crystal & space group & system & functional & remark & result \\
\hline
θ-Al$_{2}$O$_{3}$ & - & complex of F replacing O and Mg replacing Al, lowest-energy configuration for each charge state & HSEsol & not checked against measurements & algebraically smallest eigenvalue of P$_{ij}$, the elastic dipole tensor, in the -2 charge state with E$_{F}$ at the valence-band edge (positive if the crystal expands) 7.7 eV; median eigenvalue of P$_{ij}$ for q = -2 and E$_{F}$ = E$_{v}$ (positive = lattice expansion) 13.4 eV; maximum principal elastic dipole, charge -2, E$_{F}$ − E$_{VBM}$ = 0 (positive for expansion) 18.7 eV \\
3C-SiC & F-43m & Ag on Si's site, in its lowest form at each charge & r2SCAN & not checked against measurements & algebraically smallest eigenvalue of P$_{ij}$, the elastic dipole tensor, in the +1 charge state with E$_{F}$ at the valence-band edge (positive if the crystal expands) 6.6 eV; median eigenvalue of P$_{ij}$ for q = +1 and E$_{F}$ = E$_{v}$ (positive = lattice expansion) 13.8 eV; maximum principal elastic dipole, charge +1, E$_{F}$ − E$_{VBM}$ = 0 (positive for expansion) 13.8 eV \\
monoclinic HfO$_{2}$ & P2$_{1}$/c, monoclinic & complex of Nb replacing Hf and Sc replacing Hf, lowest-energy configuration for each charge state & HSEsol & the supercell may bias an open shell's anisotropy; not checked against measurements & algebraically smallest eigenvalue of P$_{ij}$, the elastic dipole tensor, in the +1 charge state with E$_{F}$ at the valence-band edge (positive if the crystal expands) -7.9 eV; median eigenvalue of P$_{ij}$ for q = +1 and E$_{F}$ = E$_{v}$ (positive = lattice expansion) -3.5 eV; maximum principal elastic dipole, charge +1, E$_{F}$ − E$_{VBM}$ = 0 (positive for expansion) -2.4 eV \\